Simulation summary

formula, symmetry, theory, calculated band gap [eV], experiment
TlIn3Br4, Pmm2, HSE06, 1.59, -
NbTe4I, #12, r2SCAN+D4, 0.43, -
BiLiSe2, #141, r2SCAN, 0.71, -
PtSe2, P63mc, r2SCAN+rVV10, 0.23, "PtSe2 (1T, P-3m1): band gap = 0.62 eV (film, bilayer, scanning tunneling spectroscopy)"
Ti3LiP4, #12, r2SCAN, 0.00, -
ThK5P3, #12, HSE06, 1.83, -
Na2CsHSe2, #107, HSE06, 3.13, -
ClOF3, #2, HSE06, 5.62, -
ordered SnTe0.5Se0.5, #160, r2SCAN+rVV10, 0.26, -
HgK2Cs2S2, #156, HSE06, 2.09, -
Rb2PtH6, Fm-3m, HSE06, 5.08, -
AlLiSiS4, #5, r2SCANh, 4.20, -